First-principles data

We ran HSE06 with spin-orbit coupling on (NH4)2Pb2BiTe3F3 [R3m] and found that its overall share of the conduction edge's spins on one axis in HSE06 is 50 %, its valley splitting of the valence edge in HSE06 is 0.000 meV and its excess of the least direct gap over the band gap with spin-orbit coupling in HSE06 is 0.02 eV.
When Hg3O [P3121] is calculated with HSE06 with spin-orbit coupling, the overall share of the conduction edge's spins on one axis in HSE06 is 88 %, the valley splitting of the valence edge in HSE06 is 21 meV and the excess of the least direct gap over the band gap with spin-orbit coupling in HSE06 is 0.73 eV.
We ran HSE06 with spin-orbit coupling on orthorhombic Cs4Ba3Bi(CO3)4SeF3 [Pmm2, orthorhombic] and found that its overall share of the conduction edge's spins on one axis in HSE06 is 100 %, its excess of the least direct gap over the band gap with spin-orbit coupling in HSE06 is 0.01 eV, its share of Rashba's pattern in the conduction edge's spins in HSE06 is 50 % and its share of Rashba's pattern in the valence edge's spins in HSE06 is 50 %.
We ran HSE06 with spin-orbit coupling on monoclinic Ge4AsTe4 [Cm, monoclinic] and found that its overall share of the conduction edge's spins on one axis in HSE06 is 51 %, its valley splitting of the valence edge in HSE06 is 175 meV and its excess of the least direct gap over the band gap with spin-orbit coupling in HSE06 is 0.29 eV.
We ran HSE06 with spin-orbit coupling on orthorhombic RuPoSe [Pca2_1, orthorhombic] and found that its overall share of the conduction edge's spins on one axis in HSE06 is 53 %, its valley splitting of the valence edge in HSE06 is 280 meV and its excess of the least direct gap over the band gap with spin-orbit coupling in HSE06 is 0.40 eV.
When Bi2(CO3)3 [Cm] is calculated with HSE06 with spin-orbit coupling, the overall share of the conduction edge's spins on one axis in HSE06 is 68 %, the valley splitting of the valence edge in HSE06 is 3 meV and the excess of the least direct gap over the band gap with spin-orbit coupling in HSE06 is 0.09 eV.
When Hg2O [P3121] is calculated with HSE06 with spin-orbit coupling, the overall share of the conduction edge's spins on one axis in HSE06 is 98 %, the valley splitting of the valence edge in HSE06 is 1 meV and the excess of the least direct gap over the band gap with spin-orbit coupling in HSE06 is 0.89 eV.